| compound | case | method | result |
|---|---|---|---|
| gaseous ReOF2 | name: difluorooxorhenium | ωB97M-V//ωB97X-D3(BJ) | Re 5d weight in the hole orbital created by vertical ionization 67 %; Re 6s weight in the hole orbital created by vertical ionization 28 %; r_rms (ionized orbital, vertical ionization) 1.3 Å |
| gaseous ReO2Me | name: methyldioxorhenium | ωB97M-V//ωB97X-D3(BJ) | Re 5d weight in the hole orbital created by vertical ionization 64 %; Re 6s weight in the hole orbital created by vertical ionization 23 %; O 2p weight in the hole orbital created by vertical ionization 10 %; r_rms (ionized orbital, vertical ionization) 1.4 Å |